Simulation summary

Calculations on Ti2RuPd [Fm-3m] with PBE yield a magnetic moment per atom of 0.00 μ_B/atom. With r2SCAN, we obtain for LaIr4B4 [P42/n] a magnetic moment per atom of 0.00 μ_B/atom. With r2SCAN+rVV10, we obtain for C5H2NBrCl4 [P1] a magnetic moment per atom of 0.00 μ_B/atom. With r2SCAN, we obtain for Fe4CoNiIr2 [R-3m] a magnetic moment per atom of 2.16 μ_B/atom. Calculations on NaGeBr3 [Cc] with r2SCAN+rVV10 yield a magnetic moment per atom of 0.00 μ_B/atom. With r2SCAN, we obtain for SrTh2O4(O2) [P63/mmc] a magnetic moment per atom of 0.00 μ_B/atom. With r2SCAN+rVV10, we obtain for rhombohedral Bi2Te3 [R-3m] a magnetic moment per atom of 0.00 μ_B/atom. Calculations on Fe3ScO6 [R3] with r2SCAN yield a magnetic moment per atom of 0.50 μ_B/atom. With r2SCAN+U, we obtain for K3Ru2Cl9 [R3] a magnetic moment per atom of 0.00 μ_B/atom. Calculations on TiNb2Bi [Ama2] with r2SCAN yield a magnetic moment per atom of 0.00 μ_B/atom. Calculations on Ba3TiS5 [P63/mcm] with r2SCAN+rVV10 yield a magnetic moment per atom of 0.01 μ_B/atom. Calculations on CsBiScF7 [Cmcm] with HSE06 yield a magnetic moment per atom of 0.00 μ_B/atom. Calculations on Mg2P [P-3m1] with r2SCAN yield a magnetic moment per atom of 0.00 μ_B/atom. Calculations on TcCo3P2 [Pmc21] with r2SCAN+rVV10 yield a magnetic moment per atom of 0.47 μ_B/atom. With HSEsol, we obtain for Ruddlesden-Popper Sr2SnO4 [I4/mmm] a magnetic moment per atom of 0.00 μ_B/atom. Calculations on La2Ge2Te [I4/mmm] with PBE yield a magnetic moment per atom of 0.00 μ_B/atom. Calculations on W5Sb2S11Br2 [P1] with PBE yield a magnetic moment per atom of 0.00 μ_B/atom. With HSE06, we obtain for Hf2Ta2O9 [P1] a magnetic moment per atom of 0.00 μ_B/atom. With PBE, we obtain for LiHSe [P61] a magnetic moment per atom of 0.00 μ_B/atom. Calculations on LiHS [Fdd2] with r2SCAN yield a magnetic moment per atom of 0.00 μ_B/atom. With r2SCAN+rVV10, we obtain for Pb2LuNbO6 [R3] a magnetic moment per atom of 0.00 μ_B/atom. With r2SCAN, we obtain for Na2Pd3Si5 [Ibam] a magnetic moment per atom of 0.00 μ_B/atom. Calculations on LiYS2 [Cmmm] with HSE06 yield a magnetic moment per atom of 0.00 μ_B/atom. Calculations on EuMg2Al2N4 [Cm] with r2SCAN yield a magnetic moment per atom of 0.78 μ_B/atom.